DFT results

HSEsol run on Tl24Zn7GeCl40 (I-4m2) finished: total magnetic moment per atom = 0.00 μ_B/atom
r²SCAN run on Y7InV8O32 (I-4) finished: formation enthalpy = -3.14 eV/atom
the study of adsorption in BEEF-vdW (on RPBE's structures) run on 1T-RhTe2 (0001) surface (P-3m1) finished: BEEF-vdW ensemble uncertainty in the O adsorption energy = 0.25 eV, σ(E_ads) of OOH from the BEEF-vdW ensemble = 0.23 eV, BEEF-vdW ensemble uncertainty in the adsorption energy difference between O and OOH = 0.18 eV
band alignment in G0W0 (on r²SCAN's bands) run on Ca3PbS4 (010) surface (Pmmm) (remark: from the mean of two faces 0.5 eV apart) finished: G₀W₀ ionisation potential (IP) = 5.16 eV, EA (G0W0) = 2.00 eV